- BiLaNa2S4 [P2/m], +1.5% strain along the [100] axis, no transverse cell relaxation: GGA-PBEsol lowest Γ-point phonon frequency excluding acoustic modes (imaginary reported as negative) 53.33 cm-1, ε∞ (isotropic average) 6.612, long-wavelength refractive index n∞ averaged over polarisation directions 2.571
- K2SnBr4 [C2/m]: r²SCAN lowest Γ-point phonon frequency excluding acoustic modes (imaginary reported as negative) 32.25 cm-1
- MoVN [P4/nmm], constrained to the NbMoN lattice: PET-OMAD-S (machine-learned potential) lowest Γ-point phonon frequency excluding acoustic modes (imaginary reported as negative) 127.2 cm-1
- Zn4SSe2Te [R3m]: Stillinger-Weber (force field) lowest Γ-point phonon frequency excluding acoustic modes (imaginary reported as negative) 55.59 cm-1
- TiSn4S4Se6 [P3m1], +1.5% biaxial strain parallel to (0001): rVV10 lowest Γ-point phonon frequency excluding acoustic modes (imaginary reported as negative) -75.82 cm-1
- NiCo3V2 [Cmmm], at a pressure of 10 GPa: r²SCAN lowest Γ-point phonon frequency excluding acoustic modes (imaginary reported as negative) 159.7 cm-1
- BiAgLi2Br6 [R3], +3% biaxial strain parallel to (0001): r2SCAN+D3(BJ) lowest Γ-point phonon frequency excluding acoustic modes (imaginary reported as negative) 36.32 cm-1, ε∞ (isotropic average) 4.389, long-wavelength refractive index n∞ averaged over polarisation directions 2.095, double refraction (ne − no) -0.028
- Co3ScB2 [P6/mmm], +3% strain along the [11-20] axis, no transverse cell relaxation: HSE lowest Γ-point phonon frequency excluding acoustic modes (imaginary reported as negative) 140.0 cm-1
- CrTa5 [P4/mmm]: MACE-MPA-0 (machine-learned potential) lowest Γ-point phonon frequency excluding acoustic modes (imaginary reported as negative) 54.15 cm-1
- CuTi2Ge [P4/mmm]: GGA-PBEsol lowest Γ-point phonon frequency excluding acoustic modes (imaginary reported as negative) 121.0 cm-1
- Ga2Fe2YC [P4/mmm]: HISS lowest Γ-point phonon frequency excluding acoustic modes (imaginary reported as negative) 136.0 cm-1
- TiGe3O8 [C2/m]: r²SCAN lowest Γ-point phonon frequency excluding acoustic modes (imaginary reported as negative) 128.2 cm-1, κl,avg (300 K) 22.78 W/m·K, direction-averaged lattice contribution to the thermal conductivity at 300 K with every element isotopically pure 23.37 W/m·K
- MgHgSe2 [Pmn21]: AM05 lowest Γ-point phonon frequency excluding acoustic modes (imaginary reported as negative) 24.05 cm-1
- ordered RbCl0.25Br0.75 [Pm-3m], [110] axis strained uniaxially by -2.4%: PBEsol+D3(BJ) lowest Γ-point phonon frequency excluding acoustic modes (imaginary reported as negative) 26.72 cm-1
- Ni4CaO8 [R-3m], +0.5% biaxial strain parallel to (0001): r²SCAN lowest Γ-point phonon frequency excluding acoustic modes (imaginary reported as negative) 145.0 cm-1
- BiLi2Rb [R3m]: PET-OMat-S (machine-learned potential) lowest Γ-point phonon frequency excluding acoustic modes (imaginary reported as negative) 32.42 cm-1
- Ga2Al3InN6 [Cm], +1.5% biaxial strain parallel to (001): r²SCAN lowest Γ-point phonon frequency excluding acoustic modes (imaginary reported as negative) 145.1 cm-1, ε∞ (isotropic average) 5.085, long-wavelength refractive index n∞ averaged over polarisation directions 2.255
- SnInPd [Ima2]: GGA-PBEsol lowest Γ-point phonon frequency excluding acoustic modes (imaginary reported as negative) 77.63 cm-1
- In4Al3P6As [Cm]: r²SCAN lowest Γ-point phonon frequency excluding acoustic modes (imaginary reported as negative) 59.72 cm-1, ε∞ (isotropic average) 8.713, long-wavelength refractive index n∞ averaged over polarisation directions 2.952
- Ta3S2 [I4/mmm]: r2SCAN+D3(BJ) lowest Γ-point phonon frequency excluding acoustic modes (imaginary reported as negative) 63.69 cm-1
- AgNi3N [Pm-3m], +1.5% biaxial strain parallel to (001): PET-OMat-S (machine-learned potential) lowest Γ-point phonon frequency excluding acoustic modes (imaginary reported as negative) 129.2 cm-1
- ReCaF6 [R-3], -1% biaxial strain parallel to (11-20): GGA-PBEsol lowest Γ-point phonon frequency excluding acoustic modes (imaginary reported as negative) 32.31 cm-1
- orthorhombic barium disilicide [Pnma], [010] axis strained uniaxially by -1%: GGA-PBEsol lowest Γ-point phonon frequency excluding acoustic modes (imaginary reported as negative) 55.36 cm-1
- Cu4CsP3 [R-3m]: HSE lowest Γ-point phonon frequency excluding acoustic modes (imaginary reported as negative) 50.24 cm-1